YNi2SiP (I4mm), (100) surface, 5.8 Å film / r2SCAN / near-Fermi-level density of states (DOS, window half-width ≈ 0.2 eV) 0.532 states/eV per atom
Pd$_2$PtTe$_3$Se$_3$ (P3m1), neutral Pd vacancy defect (Vac$_\text{Pd}$) (site 1 of 2), calculated in a cell of 36 atoms / HLE17 / near-Fermi-level density of states (DOS, window half-width ≈ 0.4 eV) 0.483 states/eV per atom
AgCo$_7$Ta$_4$ (R$\bar{3}$m), neutral Co vacancy defect (Vac$_\text{Co}$) (next to 6 Co), 36-atom supercell, elemental reference states / PBEsol / defect formation energy 2.28 eV
InGeBr$_3$ (R$\bar{3}$), (10$\bar{1}$1) surface, slab thickness = 12.2 Å / HSEsol (remark: doubtful: it includes the strain energy of another functional's geometry) / surface formation energy 0.08 J m⁻²
RhTa (P4/nmm) / PBEsol / near-Fermi-level density of states (DOS, window half-width ≈ 0.4 eV) 0.845 states/eV per atom
CrTa$_2$ (I4/mmm), (001) surface, slab thickness = 4.8 Å / r2SCAN / near-Fermi-level density of states (DOS, window half-width ≈ 0.2 eV) 0.736 states/eV per atom
InSn$_2$SbTe$_5$ (Cmc2$_1$), two-dimensional (2D) nanosheet, 1-layer slab / HSE06 / calculated direct gap E$_g$,dir 1.354 eV
NiCoMo$_2$Ti$_4$ (I4/mmm) / LDA (VWN) (remark: doubtful: it includes the strain energy of another functional's geometry) / alloy formation enthalpy from the P4/mmm parent compounds Ti$_2$MoNi and Ti$_2$MoCo -5.400 meV per atom
Zn$_4$SSe$_3$ (P$\bar{4}$3m), neutral S antisite on the Zn site (S$_\text{Zn}$), calculated in a cell of 32 atoms / HSE06 / calculated widest band gap in the vicinity of the Fermi level 2.005 eV / calculated energy gap between occupied and unoccupied states 2.005 eV
Fe$_{13}$Ge$_3$ (Pm$\bar{3}$m), Cr substituting for Fe (Cr$_\text{Fe}$) (site 2 of 4), 1 in every 26 substituted / r²SCAN+rVV10 (remark: doubtful) / substitutional energy 0.91 eV
AuMn$_2$N (R$\bar{3}$m) / HSE06 / magnetization M 1.66 μB/atom
Ag$_5$MgSr (I$\bar{4}$m2), neutral H interstitial (H$_\text{i}$), 28-atom supercell, elemental reference states / BEEF-vdW (remark: doubtful: it includes the strain energy of another functional's geometry) / defect formation energy 0.53 eV
FrZnAs (P63/mmc), neutral Li interstitial, 24-atom cell / PBEsol / calculated energy gap between occupied and unoccupied states 0.000 eV
Sn$_4$AgAuPd$_2$ (P2/m), neutral Au antisite on the Pd site (Au$_\text{Pd}$) (next to 2 Au and 6 Sn), calculated in a cell of 32 atoms / r2SCAN / near-Fermi-level density of states (DOS, window half-width ≈ 0.4 eV) 0.335 states/eV per atom
VNbHf$_2$N$_4$ (P3m1) / PBEsol+DMFT / largest persistent d-electron local moment in the paramagnet 0.309 μB / largest instantaneous d-electron local moment 1.763 μB
GaMg$_2$SbN$_4$ (Pmn2$_1$), Hg substituting for Ga (Hg$_\text{Ga}$), 1 in every 4 substituted / PBEsol+U / calculated widest band gap in the vicinity of the Fermi level 0.982 eV / calculated energy gap between occupied and unoccupied states 0.000 eV